When a Zn–Mg defect pair (Zn_In–Mg_In) in c-indium oxide (charge -1, spin 1/2, on the In site with 6 O at a mean 2.18 Å and the In site with 6 O at a mean 2.19 Å, about C1 symmetry, nucleus: In with 6 O at 2.13 to 2.25 Å, 4.8 Å from the atom with the most spin) is calculated with PBEsol on HSE06 geometries (remark: this charge is never the stable one; the sign means little, as η is near 1), the quadrupole coupling eQVzz/h of ¹¹⁵In is 98.3 MHz.